Task: estimate the BEEF-vdW result for trigonal KGeSb (space group #156).
Answer: C44 13.59 GPa, Poisson's ratio (Voigt–Reuss–Hill average) 0.246, polycrystalline P-wave velocity 3.379 km s⁻¹, aggregate shear-wave velocity VS 1.961 km s⁻¹ and Debye temperature from elastic constants 200.3 K

Q: What does PET-MAD-S 1.6 (machine-learned potential) give for BaAg2AuZn (space group I4mm)?
A: The C44 is 18.59 GPa, the Poisson's ratio (Voigt–Reuss–Hill average) is 0.380, the polycrystalline P-wave velocity is 2.948 km s⁻¹, the aggregate shear-wave velocity VS is 1.296 km s⁻¹ and the Debye temperature from elastic constants is 151.9 K.

Q: What does PET-MAD-S 1.6 (machine-learned potential) give for tetragonal rubidium sodium zinc phosphide (RbNaZn2P2) (space group #99)?
A: The C44 is 14.55 GPa, the Poisson's ratio (Voigt–Reuss–Hill average) is 0.237, the polycrystalline P-wave velocity is 3.947 km s⁻¹, the aggregate shear-wave velocity VS is 2.318 km s⁻¹ and the Debye temperature from elastic constants is 270.6 K.

Task: estimate the SevenNet-0 (machine-learned potential) result for tetragonal Fe2Co3Pd intermetallic (space group #99) (remark: doubtful: it relaxed to a cell whose proportions differ from the given one's by over 8%).
Answer: C44 88.01 GPa, Poisson's ratio (Voigt–Reuss–Hill average) 0.340, polycrystalline P-wave velocity 4.178 km s⁻¹, aggregate shear-wave velocity VS 2.059 km s⁻¹ and Debye temperature from elastic constants 298.7 K